| formula | symmetry | system | functional | remark | result |
|---|---|---|---|---|---|
| cesium dibromoiodide | R-3m, no. 166 | (10-10) surface, slab thickness = 11.1 Å | r²SCAN | - | ionization potential 6.11 eV |
| Ga3FeSc4 | P4/mmm, no. 123 | (110) surface, slab thickness = 6.8 Å | HSE06 | doubtful | work function 3.95 eV |
| Ge3SiC | Cm | - | HSE12 | - | density of states within about 0.4 eV of the Fermi level 0.009 states/eV per atom |
| WSeS | P-6m2 | Sb substituting for S, 1 in 8 | rev-vdW-DF2 | - | substitution energy 2.65 eV |
| Sr3Ta4O12 | Im-3 | neutral B interstitial, 38-atom cell | HSE06 | - | density of states within about 0.4 eV of the Fermi level 0.136 states/eV per atom |
| PtCoW | Imm2, no. 44 | - | GGA-PBEsol | - | density of states within about 0.2 eV of the Fermi level 0.782 states/eV per atom; mean Fermi velocity 3.983 10⁵ m/s; shear modulus (Hill average) 136.3 GPa; Young's modulus (Hill average) 356.6 GPa; Poisson's ratio (Hill average) 0.308; longitudinal speed of sound in a polycrystal 5.227 km/s |
| MoTi4C4 | I4/m, no. 87 | (001) surface, slab thickness = 6.5 Å | HSEsol+SOC | doubtful: it includes the strain energy of another functional's geometry | surface energy 1.99 J/m2 |
| Ru4YLa | F-43m, no. 216 | Mn_Ru center, 1 of 16 replaced | HSE12s | - | density of states within about 0.4 eV of the Fermi level 0.546 states/eV per atom; spin polarisation near the Fermi level -15.29 %; largest spin moment on one atom 4.252 μB |
| Al3Ga4P7 | I-4m2, no. 119 | Si_P center (site 3 of 4), 14.3% Si doping | r²SCAN | - | lattice constant a 3.844 Å; lattice constant c 39.24 Å; mean distance from the doped site to its 4 nearest neighbours 2.479 Å; change in volume per atom 1.525 % |
| SnCsF2Br | Cm, no. 8 | (010) surface, slab thickness = 10.7 Å | BEEF-vdW | - | electron affinity 2.53 eV |
| WRu5Al4 | P4/mmm | neutral Ru-on-Al antisite (next to 5 Al, 8 Ru and 1 W), 40-atom cell | r²SCAN | doubtful: the result may have an error that comes from the set-up or the analysis | mean outward shift of the defect site's first shell of neighbours 0.003 Å |
| Ag2CuPO4 | P1 | - | PBEsol0 | - | calculated widest gap near the Fermi level 2.260 eV; calculated gap between filled and empty levels 2.260 eV |